Simulation summary

bare ruthenium (0001) substrate, band of the C-H stretch of CH3 bonded to N (the highest in wavenumber of 4 such; 2 modes per cell) at the reacting site after the step Ti(NMe2)4 → Ti(NMe2)3* + NMe2*, cell area 1.0 nm²
functional: r2SCAN+rVV10
remark: not checked against measurements; the product may have lower forms
infrared intensity (per cell, field normal to the surface): 1.1 km/mol

inverse spinel Zn2SnO4 [P4122, tetragonal], interstitial Ti atom
functional: r2SCAN
remark: the spin is unsure; a lower state may be missing; the guest may have taken a host atom's site
unpaired electrons (charge +4): 0.0

OH-saturated 4H-SiC(0001), each outermost Si carrying one OH, ordered monolayer of the aminosilane C12H29NSi (O-H* + R-SiMe2(NMe2) → O-SiMe2R* + HNMe2, R = octyl), 2.04 × 10¹⁴ molecules/cm², 1 per cell
functional: r2SCAN+rVV10 on rev-vdW-DF2 geometries
remark: this kind of calculation missed its lab check; on the hexagonally stacked one of this polytype's two terraces; such changes were mostly too negative; the uncoated slab has two close forms, which differ in work function
change in work function on coating (the step in the vacuum level, with no band bending): 0.08 eV

cubic C [Fd-3m, cubic], substitutional Mn, total magnetic moment 2 μB for q = +1 and 1 μB for q = 0
functional: r2SCAN
remark: this method missed its lab check
transition level above valence band (+1/0): 1.04 eV
transition level below conduction band (+1/0): 3.32 eV

Ge(100)-(2×1) bearing one H and one SH per dimer, with the SH groups lined up along one side of the row, etch step (*Ge)2(*GeH)Ge(SH) + HCl(g) → (*Ge)(*GeH)GeCl(SH) + *GeH (HCl breaking the Ge-Ge back bond), one Ge atom whose starting neighbours are S at 2.26, Ge at 2.45, Ge at 2.46 and Ge at 2.50 Å, A = 1.28 nm²
functional: r2SCAN+rVV10
remark: not checked against measurements
adsorption energy before reaction (negative if bound): -0.31 eV
reaction energy (from the separated reactants to the product): 0.38 eV
reaction energy (from the separated reactants to the product, at the best site found): 0.29 eV

hexagonal niobium boride NbB2 [P6/mmm, hexagonal], interstitial Au atom
functional: RPBE on r2SCAN geometries
remark: not checked against measurements; it pushes an atom of B off its site
solution energy (against bulk Au): 8.77 eV

(0001)-oriented hexagonal La2O3 with a hydroxylated surface carrying 10.0 OH sites per nm², surface O atom (bonded to 2 H and 2 La; donating 2 H bonds to O; 0.3 Å above the adsorbate-free surface's top heavy atom) beside reacted acetic acid (split into C2H3O2 (on La) and H (on O)), coverage = 0.83/nm2
functional: PBEsol ΔSCF on r2SCAN+rVV10 geometries
remark: its lab check passed, but had no case like this; one of several forms of this termination; the surface is metastable, as it has a lower form; the substrate's O line converged slowly; other products may be lower; a little less sure, as it converged slowly
core-level O 1s binding-energy shift (relative to the substrate's own line): 3.67 eV

indium antimonide InSb, interstitial Mn atom
functional: r2SCAN+rVV10
remark: a lower state may be missing
unpaired electrons (charge +2): 5
local moment on the Mn atom (charge +2, in its PAW sphere): 4.26 μB

the reaction Ni(CH2CHCH2)(Cp)* → Ni(cyclo[CCHCHCHCH])(CH2CHCH2)* + H* on Ni-terminated δ-Ni2Si(100) (axes b < a < c) precovered with 1.9 CH2CHCH2 per nm², 1.05 nm² cell
functional: harmonic transition-state theory on rev-vdW-DF2
remark: this method missed its lab check on clean surfaces' barriers; the layer rearranges into a higher form than its reference, and a lower one may exist; an adsorbate's ring lies on the surface, and has nearly left its metal; the barrier may be too high, as the path starts above the reactants' lowest state; may be too fast, as any rise to the separated fragments isn't counted
log10 of the forward rate constant in s⁻¹ (200 °C): 2.3
log10 of the forward rate constant in s⁻¹ (300 °C): 4.3
log10 of the forward rate constant in s⁻¹ (400 °C): 5.7

wurtzite Al0.67Sc0.33N(0001) capacitor with short-circuited Mo(110) electrodes, 8 cation planes thick, ordered alloy with zigzag chains of the rarer cation, bcc Mo strained to fit the film, abrupt single-domain model, with Sc in place of all the outermost cations at its top interface, polarized away from the top interface
functional: PBEsol with a finer k-mesh on r2SCAN+rVV10 geometries
remark: the same calculation in HSE06 missed its lab check; carriers spilled into the film in r2SCAN+rVV10, so barriers and fields reflect a pinned band edge, not the interface
electron barrier (interface that the polarization points away from): -0.44 eV
electron barrier (interface that the polarization points toward): 1.34 eV
hole barrier (interface that the polarization points away from): 3.43 eV
hole barrier (interface that the polarization points toward): 1.65 eV

β-Si3N4(0001) with 6.0 OH and 6.0 NH per nm², etch step (*N)SiF3 + HCl(g) → *NH + SiClF3(g) (HCl breaking the last Si-N back bond; once the site has reacted with 2 HF), 1.50 nm² cell
functional: r2SCAN+rVV10
remark: this method missed its lab check on barriers; a higher saddle may lie on the way; a proton is already shared or passed in the adsorbed state; other bonds change too; the reference surface relaxed to a lower form; the surface is metastable, as it has a lower form
activation barrier (from the adsorbed state): 1.51 eV

amorphous multicomponent oxide with In, Ga and Zn cations in a mole ratio of 2:3:1, O atom (bonded to 2 In and 2 Ga; to 1 In and 2 Ga without the defect; 3.60 Å from the defect) at interstitial H (charge +1; as a hydroxyl; nearest metals Ga at 2.5 Å, Ga at 2.6 Å, Ga at 2.6 Å, Zn at 2.7 Å and In at 2.8 Å)
functional: LAK on r2SCAN geometries
remark: such values missed their lab check; a learned potential made the glass; the sign means little, as η is near 1
quadrupole coupling C_Q of ¹⁷O: 2.53 MHz

amorphous In-Zn oxide (In:Zn = 1:1), O atom (bonded to 2 In and 2 Zn at 2.08 to 2.12 Å), defect-free, quenched sample 5
functional: r2SCAN
remark: such values missed their lab check; a learned potential made the glass
quadrupole coupling C_Q of ¹⁷O: 2.49 MHz
field-gradient asymmetry η: 0.45

NiF2 (bulk) [P42/mnm], etch reaction NiF2(s) + TMEDA(g) → NiF2(TMEDA)(g) (TMEDA = tetramethylethylenediamine)
functional: ωB97M-V//r2SCAN+rVV10
remark: only r2SCAN+rVV10 has a lab check's verdict; another spin state is close in energy
overall reaction energy per atom removed: 1.19 eV

Al-doped tetragonal (P42/nmc) Hf0.25Zr0.75O2 with Al on 12.5% of cation sites and compensating vacancies on 3.12% of O sites, zero pressure, one Zr21Hf7Al4O62 SQS
functional: r2SCAN+rVV10
remark: the tetragonal cell is distorted, and is tetragonal only on average
mean Bader charge of Al: 2.58 e
mean Bader charge of Zr: 2.69 e
mean Bader charge of Hf: 2.73 e
mean Bader charge of O: -1.39 e

lone magnesium adatom on suspended monolayer 1H-MoTe2 with one oxygen dopant replacing an Te atom of the upper face
functional: RPBE on r2SCAN+rVV10 geometries
remark: the same calculation in r2SCAN+rVV10 missed its lab check
binding energy (at its deepest site, against the free atom, positive if bound): 0.69 eV
energy relative to the free atom (at the transition state for passing through): 2.19 eV
energy relative to an adatom on the pristine sheet (at its deepest site): -0.68 eV
energy relative to an adatom on the pristine sheet (at the transition state for passing through): 2.20 eV